First-principles data

Cs2SrCl4 in Pbam was studied in r2SCAN+rVV10, where its average QTAIM atomic volume of Cs equals 37.7 Å³, its average QTAIM atomic volume of Sr equals 19.3 Å³ and its average QTAIM atomic volume of Cl equals 37.4 Å³. LaCe2Rh2Pd2Si4 in Immm, no. 71 was studied in r²SCAN, where its average QTAIM atomic volume of La equals 21.2 Å³, its average QTAIM atomic volume of Ce equals 20.1 Å³, its average QTAIM atomic volume of Rh equals 19.3 Å³, its average QTAIM atomic volume of Pd equals 22.8 Å³ and its average QTAIM atomic volume of Si equals 17.3 Å³. Sr2Rh3As2 in C2/m, no. 12 was studied in r²SCAN, where its average QTAIM atomic volume of Sr equals 19.0 Å³, its average QTAIM atomic volume of Rh equals 21.8 Å³ and its average QTAIM atomic volume of As equals 21.1 Å³. Y3Ni7B2 in R-3m, no. 166 was studied in r²SCAN, where its average QTAIM atomic volume of Y equals 14.3 Å³, its average QTAIM atomic volume of Ni equals 14.0 Å³ and its average QTAIM atomic volume of B equals 8.2 Å³. paramelaconite (Cu4O3) was studied in r²SCAN, where its average QTAIM atomic volume of Cu equals 12.6 Å³ and its average QTAIM atomic volume of O equals 10.8 Å³. Within r²SCAN, ZrCrMn in Imma is found to have an average QTAIM atomic volume of Zr of 16.1 Å³, an average QTAIM atomic volume of Cr of 16.3 Å³ and an average QTAIM atomic volume of Mn of 17.2 Å³. Within r²SCAN, TiMnAl6 in P4/mmm, no. 123 is found to have an average QTAIM atomic volume of Ti of 12.0 Å³, an average QTAIM atomic volume of Mn of 17.6 Å³ and an average QTAIM atomic volume of Al of 14.9 Å³. Within r²SCAN, TiNbSn4 in I4/mcm, no. 140 is found to have an average QTAIM atomic volume of Ti of 12.6 Å³, an average QTAIM atomic volume of Nb of 17.5 Å³ and an average QTAIM atomic volume of Sn of 26.4 Å³. Within r²SCAN, Ba7Sn3O2 in Cmmm, no. 65 is found to have an average QTAIM atomic volume of Ba of 29.3 Å³, an average QTAIM atomic volume of Sn of 54.9 Å³ and an average QTAIM atomic volume of O of 16.5 Å³. Eu4Mg3H14 in P-62m, no. 189 was studied in r²SCAN, where its average QTAIM atomic volume of Eu equals 19.6 Å³, its average QTAIM atomic volume of Mg equals 5.8 Å³ and its average QTAIM atomic volume of H equals 10.9 Å³. BiAsN in Cm, no. 8 was studied in r2SCAN+rVV10, where its average QTAIM atomic volume of Bi equals 38.0 Å³, its average QTAIM atomic volume of As equals 27.9 Å³ and its average QTAIM atomic volume of N equals 20.2 Å³. Ba3Ag2Au4 in C2/m, no. 12 was studied in r²SCAN, where its average QTAIM atomic volume of Ba equals 27.1 Å³, its average QTAIM atomic volume of Ag equals 26.5 Å³ and its average QTAIM atomic volume of Au equals 31.0 Å³. MgTi4 in Immm, no. 71 was studied in r²SCAN, where its average QTAIM atomic volume of Mg equals 7.5 Å³ and its average QTAIM atomic volume of Ti equals 21.2 Å³. Within r2SCAN+rVV10, C18H32Cl2N2O4 in P-1 is found to have an average QTAIM atomic volume of C of 8.7 Å³, an average QTAIM atomic volume of H of 5.9 Å³, an average QTAIM atomic volume of O of 16.0 Å³, an average QTAIM atomic volume of N of 8.4 Å³ and an average QTAIM atomic volume of Cl of 29.8 Å³. Ra2CrTaO6 in Fm-3m was studied in r2SCAN+U, where its average QTAIM atomic volume of Ra equals 22.7 Å³, its average QTAIM atomic volume of Cr equals 8.2 Å³, its average QTAIM atomic volume of Ta equals 9.1 Å³ and its average QTAIM atomic volume of O equals 12.3 Å³. Within r²SCAN, Sc3Ru2Zn in P4/mmm, no. 123 is found to have an average QTAIM atomic volume of Sc of 10.7 Å³, an average QTAIM atomic volume of Ru of 23.9 Å³ and an average QTAIM atomic volume of Zn of 22.7 Å³. Within r²SCAN, YCm4N5 in I4/m is found to have an average QTAIM atomic volume of Y of 13.3 Å³, an average QTAIM atomic volume of Cm of 17.6 Å³ and an average QTAIM atomic volume of N of 14.7 Å³. Within r2SCAN+rVV10, CaY4Te5 in I4/m, no. 87 is found to have an average QTAIM atomic volume of Ca of 14.1 Å³, an average QTAIM atomic volume of Y of 17.4 Å³ and an average QTAIM atomic volume of Te of 41.8 Å³. Within r2SCAN+U, FrMgFeF6 in Imma, no. 74 is found to have an average QTAIM atomic volume of Fr of 40.5 Å³, an average QTAIM atomic volume of Mg of 4.4 Å³, an average QTAIM atomic volume of Fe of 7.1 Å³ and an average QTAIM atomic volume of F of 14.7 Å³. V6Mn5Fe in Immm, no. 71 was studied in r²SCAN, where its average QTAIM atomic volume of V equals 11.6 Å³, its average QTAIM atomic volume of Mn equals 14.9 Å³ and its average QTAIM atomic volume of Fe equals 15.2 Å³. Within r2SCAN+rVV10, SrPdBi in I4_1md, no. 109 is found to have an average QTAIM atomic volume of Sr of 20.5 Å³, an average QTAIM atomic volume of Pd of 28.7 Å³ and an average QTAIM atomic volume of Bi of 35.9 Å³. Within r²SCAN, Mg3Al4 in R-3m, no. 166 is found to have an average QTAIM atomic volume of Mg of 7.1 Å³ and an average QTAIM atomic volume of Al of 28.4 Å³. Tl4Ba3O9 in R3, no. 146 was studied in r²SCAN, where its average QTAIM atomic volume of Tl equals 16.3 Å³, its average QTAIM atomic volume of Ba equals 25.3 Å³ and its average QTAIM atomic volume of O equals 14.5 Å³. Y3Mg3Zn2Ga in P-62m, no. 189 was studied in r²SCAN, where its average QTAIM atomic volume of Y equals 18.9 Å³, its average QTAIM atomic volume of Mg equals 8.9 Å³, its average QTAIM atomic volume of Zn equals 38.2 Å³ and its average QTAIM atomic volume of Ga equals 44.6 Å³. Within r²SCAN, Ba3Pt8In in R3m, no. 160 is found to have an average QTAIM atomic volume of Ba of 21.2 Å³, an average QTAIM atomic volume of Pt of 20.4 Å³ and an average QTAIM atomic volume of In of 19.2 Å³. Within r2SCAN+U, Sr2YWO6 in C2/m, no. 12 is found to have an average QTAIM atomic volume of Sr of 16.8 Å³, an average QTAIM atomic volume of Y of 11.9 Å³, an average QTAIM atomic volume of W of 9.6 Å³ and an average QTAIM atomic volume of O of 14.2 Å³. LaMg4Ni2 in P4_2/mnm, no. 136 was studied in r²SCAN, where its average QTAIM atomic volume of La equals 24.2 Å³, its average QTAIM atomic volume of Mg equals 9.4 Å³ and its average QTAIM atomic volume of Ni equals 39.1 Å³. Within r²SCAN, NiRh3B2 in C2/m, no. 12 is found to have an average QTAIM atomic volume of Ni of 10.0 Å³, an average QTAIM atomic volume of Rh of 14.8 Å³ and an average QTAIM atomic volume of B of 6.5 Å³. Within r2SCAN+U, SrCaNi(PO4)2 in P-1 is found to have an average QTAIM atomic volume of Sr of 17.2 Å³, an average QTAIM atomic volume of Ca of 11.5 Å³, an average QTAIM atomic volume of Ni of 9.5 Å³, an average QTAIM atomic volume of P of 2.8 Å³ and an average QTAIM atomic volume of O of 14.8 Å³. Within r²SCAN, Pd2CuZn8 in P-1, no. 2 is found to have an average QTAIM atomic volume of Pd of 17.5 Å³, an average QTAIM atomic volume of Cu of 13.1 Å³ and an average QTAIM atomic volume of Zn of 12.8 Å³. Rh2GeP in Pmc2_1, no. 26 was studied in r²SCAN, where its average QTAIM atomic volume of Rh equals 15.3 Å³, its average QTAIM atomic volume of Ge equals 13.1 Å³ and its average QTAIM atomic volume of P equals 14.4 Å³. Within r²SCAN, Ag2Au6Sb in Cmmm is found to have an average QTAIM atomic volume of Ag of 16.6 Å³, an average QTAIM atomic volume of Au of 19.5 Å³ and an average QTAIM atomic volume of Sb of 19.1 Å³.